Computed values

crystal; space group; system; method; remark; result
slab model of the orthorhombic Pca21 HfO₂ (011) surface (free-standing, 8 cation layers); -; polar axis c, at -3% biaxial strain, with 1 × (OH⁻ added on the positive face and H⁺ added on the negative face) per 35 Å² cell; one-shot HSE06 on r2SCAN+rVV10 orbitals and geometries; "not checked against measurements; the bare film is only metastable; it may have no barrier to the lower form; only metastable"; total-energy change per pair of compensating surface charges, relative to the bare film, with H₂O consumed (negative if favored) -4.231 eV
otherwise clean GaN(10-10); -; reaction C2H5* + H* → C2H6(g) (recombinative desorption) at two top atoms that face each other across a trough (Ga-C2H5 and N-H), 1.32 nm² cell; r2SCAN+rVV10; -; "TS distance between the C and H atoms that become bonded 1.38 angstrom; TS bond length of the Ga–C bond that is cleaved 2.20 angstrom; TS bond length of the N–H bond that is cleaved 1.40 angstrom; lower bound on the magnitude of the imaginary frequency at the transition state 1368 cm^-1"
gaseous Ta(CH3)2(OH)Cl2; -; -; ωB97X-D3(BJ); -; dipole moment μ 4.22 D
diamond cubic Si; Fd-3m; Al on Si's site next to S on Si's site, in its lowest form at each charge; r2SCAN; -; "P_min (q = +1, EF at VBM), lowest principal value of the elastic dipole tensor Pij (P > 0 for expansion) 1.7 eV; median eigenvalue of Pij for q = +1 and EF = Ev (positive = lattice expansion) 2.6 eV; P1 in the +1 charge state for EF = Ev (elastic dipole principal values ordered P1 ≥ P2 ≥ P3, positive for dilatation of the crystal) 2.6 eV"
3C-SiC; F-43m; Pt on Si's site, 3C polytype, charge +1, spin 1/2, about C1 symmetry, nucleus: Si with 4 C at 1.88 to 1.90 Å, 3.15 Å from the atom with the most spin; HSE06; the isotropic part lacks core polarization; "²⁹Si isotropic hyperfine coupling constant -16.4 MHz; b(²⁹Si) (A∥ = a + 2b) -1.51 MHz"
cubic Y₂O₃; Ia-3, cubic; point defect Al_Y, charge -1, spin 1/2, on the Y site with 6 O at a mean 2.28 Å, about C1 symmetry, nucleus: O with 1 Al at 1.85 Å and 3 Y at 2.42 to 2.47 Å, 2.47 Å from the atom with the most spin; DD-PBE0 on HSE06 geometries; -; "isotropic hyperfine parameter a for ¹⁷O -20.5 MHz; anisotropic ¹⁷O hyperfine coupling constant b (A∥ = a + 2b) -2.24 MHz; ¹⁷O quadrupole coupling constant -2.46 MHz; net spin within the atom's Voronoi cell 0.042 electrons"
Mn-substituted ZnO in the zinc blende structure, with a Mn cation site fraction of 25%; -; stress-free, one quasi-random Zn36Mn12O48 cell; r2SCAN; "not checked against measurements; an electronic state is unsure"; a-axis lattice parameter 4.598 angstrom
initially adsorbate-free CoSi₂(111) with an outermost Si-Co-Si trilayer, bearing 0.9 adsorbed O atoms per nm²; -; 1.10 nm² cell; RPBE//r2SCAN+rVV10; -; "Φ 5.20 eV; work function change relative to the unmodified surface 0.15 eV"